DFT results

cubic Sc4Ni7Si6 (space group Im-3m, #229) | GGA-PBE | mass per unit volume 5.36 g/cm3 | decomposition energy (negative if stable) 41 meV per atom | cohesion energy 5.31 eV/atom | D(EF) 0.74 per eV per atom
hexagonal Hf3Zr2FeSb3 (space group P-62m, #189) | r2SCAN+rVV10 | mass per unit volume 10.38 g/cm3 | cohesion energy 5.63 eV/atom | D(EF) 0.479 per eV per atom
Sr2CrReO6 double perovskite (space group I4/m, #87) | r²SCAN | mass per unit volume 7.11 g/cm3 | decomposition energy (negative if stable) -45 meV per atom | cohesion energy 5.77 eV/atom | D(EF) 0.26 per eV per atom
cubic Sc2Ti2As3 (space group I213, #199) | r²SCAN | mass per unit volume 5.52 g/cm3 | decomposition energy (negative if stable) 165 meV per atom | cohesion energy 4.87 eV/atom | D(EF) 0.74 per eV per atom